Calculated properties

| crystal | case | method | remark | result |
|---|---|---|---|---|
| amorphous Al2Sr2O5 on 4H-SiC | - | dielectric-dependent PBE0 | a learned potential made the glass | theoretical insulator band gap 6.143 eV |
| BiPO$_4$(10-10) on SrTe(100) | - | r²SCAN+rVV10 | - | d$_{min}$ (film–substrate) 2.37 Å |
| AlGaAs$_2$(001) with a TaN overlayer | - | r²SCAN with HSE06 band edges | this method failed a lab check: a barrier's change between two contacts on one III–V crystal; this method failed a lab check: a barrier's change between two nitrides or other such compounds on Si or Ge | electron injection barrier 1.24 eV; hole injection barrier 0.49 eV |
| AlSb(001) with an Au$_2$Ga overlayer | - | r²SCAN with HSE06 band edges | this method failed its lab check | electron injection barrier 1.12 eV; hole injection barrier 0.46 eV |
| NiF$_2$(101) on GeSe(100) | - | r²SCAN+rVV10 | - | interfacial work of separation 0.37 J/m²; d$_{min}$ (film–substrate) 2.59 Å; potential step due to the interface dipole 0.28 eV |
| Li(110) on LaB$_6$(111) | - | r²SCAN+rVV10 | - | interfacial work of separation 1.40 J/m²; work of adhesion (capped at twice the metal surface energy) 1.10 J/m²; contact angle θ 0 degrees; interlayer distance at the interface 1.75 Å |
| FeNi$_3$(110) on cubic GeTe(110) | - | r²SCAN+rVV10 | - | d$_{min}$ (film–substrate) 2.25 Å; potential step due to the interface dipole 0.19 eV |
| N_Ge at the Al(001)/Ge(001) interface | 1.55 x 10^14 cm^-2 | HSE06 hybrid DFT | another sort of site lies lower; an idealized interface; the same calculation in r2SCAN failed its lab check | E(impurity at interface) − E(impurity in bulk Ge) -3.06 eV; change in n-type Schottky barrier height (doped − undoped) 0.03 eV |
| Mo3Ga on AlAs(001) | - | r²SCAN with HSE06 band edges | this method failed its lab check | electron injection barrier 0.80 eV; hole injection barrier 1.20 eV |
| Ag(111) on Sc$_2$O$_3$(110) | - | r²SCAN+rVV10 with HSE06 band edges | - | electron injection barrier 2.69 eV |
| SiGe(001) with a ScGa$_3$ overlayer | - | r²SCAN with HSE06 band edges | this method failed its lab check | electron injection barrier 0.46 eV; hole injection barrier 0.57 eV |
| AlN(000-1) with an Yb$_3$Si$_5$ overlayer | - | r2SCAN meta-GGA | - | interfacial energy γ 1.74 J/m² |
| NbAs(001) contact to CaMnO$_3$(010) | - | r²SCAN+rVV10 with HSE06 band edges | this method failed a lab check: a barrier's change between two metals on one substrate | electron injection barrier -0.37 eV; hole injection barrier 2.28 eV |
| film of rhombohedral MoS$_2$(0001) on cubic ZrO$_2$(111) | - | r²SCAN+rVV10 with HSE06 band edges | - | E$_v$(MoS$_2$) - E$_v$(ZrO$_2$) 2.33 eV; E$_c$(MoS$_2$) - E$_c$(ZrO$_2$) -1.26 eV |
| Se_N at the Pd(001)/GaN(0001) interface | 1.42 x 10^14 cm^-2 | r2SCAN meta-GGA | the reference site may not be converged; a lone dopant may differ; an idealized interface; this method failed its lab check on Si and Ge | segregation energy from bulk GaN -2.40 eV |
| amorphous HfSnO4 on GaN | - | r²SCAN with hybrid band edges | a learned potential made the glass; this method failed a lab check: barrier for electrons | E$_c$(HfSnO$_4$) - E$_c$(GaN) 0.09 eV |
| Ag(110) contact to Cu$_2$CdSiS$_4$(010) | - | r²SCAN+rVV10 with HSE06 band edges | this method failed a lab check: a barrier's change between two metals on one substrate | electron injection barrier 0.99 eV; hole injection barrier 1.36 eV |
| amorphous Al$_{0.6}$La$_{0.4}$O$_{1.5}$/Ge interface | - | r2SCAN meta-GGA | a learned potential made the glass; this method failed its lab check | insulator mass density ρ 4.469 g/cm3; optical dielectric constant of the insulator 3.275 |
| CuAu(101) on LiTaO$_3$(10−10) | - | r²SCAN+rVV10 with HSE06 band edges | - | electron injection barrier 1.69 eV |
| Fm-3m AcH2(110) on F-43m ZnSe(110) | - | r²SCAN+rVV10 | - | d$_{min}$ (film–substrate) 1.72 Å; potential step due to the interface dipole -1.77 eV |
| amorphous Sc$_{0.8}$Y$_{0.2}$O$_{1.5}$/Si interface | - | dielectric-dependent PBE0 | a learned potential made the glass; this method failed its lab check | theoretical insulator band gap 5.954 eV |
| WB(001) on t-HfO$_2$(001) | - | r²SCAN+rVV10 | this method failed a lab check: work of separation | interfacial work of separation 2.10 J/m² |
| SrTl(110) on YSi(010) | - | r²SCAN+rVV10 | - | interfacial work of separation 1.19 J/m²; d$_{min}$ (film–substrate) 2.95 Å; contact potential difference (CPD) 0.70 eV |
| C_Si at the NiSi(212)/Si(001) interface | 1.69 x 10^14 cm^-2 | r2SCAN meta-GGA | another sort of site lies lower; the contact is strongly strained; an idealized interface; this method failed its lab check | energy difference ΔE for Si-site substitution in bulk-like Si, measured from the main interface site 0.33 eV; relative energy (Si site in the 7th atomic layer of Si vs. main interface site) 0.23 eV; ΔE (substituting for Si in Si atomic layer 3, relative to the main interface site) 0.00 eV; interstitial site energy at the interface, referenced to the main interface site 0.15 eV; solute energy relative to the main interface site (Si site, second atomic layer on the Si side) 0.19 eV; site energy w.r.t. the main interface site (substitutional, 1st Si atomic layer) 0.39 eV |
| crystalline AlNb on amorphous ZrO2 with 4.5 O/nm² between them | - | r2SCAN meta-GGA | a learned potential made the glass; this method failed its lab check | effective work function (EWF) 3.724 eV |
| Bi$_2$Ti$_4$O$_{11}$(201) on cubic GeTe(110) | - | r²SCAN+rVV10 | - | interfacial work of separation 0.48 J/m²; d$_{min}$ (film–substrate) 1.85 Å; potential step due to the interface dipole -0.03 eV |
| RuAl(110) on ZnTiO$_3$(0001) | - | r²SCAN+rVV10 with HSE06 band edges | - | electron injection barrier 1.72 eV |
| MoTe$_2$ monolayer in contact with Mo(100) | - | r²SCAN+rVV10 | the sheet didn't stay whole | ideal work of separation (unrelaxed) 2.432 J/m²; equilibrium interlayer distance d$_{eq}$ 2.167 Å; work function Φ of the contact 3.933 eV; sheet-induced vacuum level shift 0.595 eV |
| Ti(10-10) contact to NbO$_2$(100) | - | r²SCAN+rVV10 with HSE06 band edges | this method failed a lab check: a barrier's change between two metals on one substrate | electron injection barrier 0.56 eV; hole injection barrier 0.96 eV |
| amorphous Zr0.9Al0.1O1.95 on GaN | - | r2SCAN meta-GGA | a learned potential made the glass | insulator mass density ρ 5.057 g/cm3; optical dielectric constant of the insulator 4.309 |
| Si(001) with an Er$_3$Si$_5$ overlayer, with Te segregation | - | r2SCAN meta-GGA | - | interfacial energy γ 0.80 J/m² |
| P63/mmc CaIn2P2(0001) on Fm-3m ThO2(111) | - | r²SCAN+rVV10 | - | interfacial work of separation 0.78 J/m²; d$_{min}$ (film–substrate) 3.18 Å; potential step due to the interface dipole 0.29 eV |